Calculated properties

- lithium cesium tungstate (CsLiWO4) (P6_3): r2SCAN meta-GGA cell volume per atom 20.1 A^3/atom